Computed values

Si₃N₄/Al₀.₂₅Ga₀.₇₅N structure with polar interfaces, N atom (bonded to 3 Si at 1.70 to 1.77 Å; 5.2 Å from the defect's centre; 4.0 Å into the amorphous Si3N4 from the interface at the metal face (0001) of Al0.25Ga0.75N) at an N vacancy (charge -1; 1.2 Å into the amorphous Si3N4 from the interface at the metal face (0001) of Al0.25Ga0.75N) in a stack | HSE06 (remark: one small model of the interface) | intrinsic-atomic-orbital (IAO) charge of N (ground state) -1.11 e
Si₃N₄/GaN structure with polar interfaces, N atom (bonded to 1 H at 1.02 Å and 2 Si at 1.69 to 1.72 Å; 2.8 Å from the defect's centre; 2.8 Å into the amorphous Si3N4 from the interface at the Ga face (0001) of GaN) at an N dangling bond (backed by two Si and one Ga) (charge -1; 1.1 Å into the amorphous Si3N4 from the interface at the Ga face (0001) of GaN) in a stack | HSE06 (remark: one small model of the interface) | intrinsic-atomic-orbital (IAO) charge of N (ground state) -1.00 e